Simulation summary

r2SCAN+rVV10 predicts that Nb4AuTe8 [No. 166] has an electronic DOS at the Fermi energy of 0.59 per eV per atom.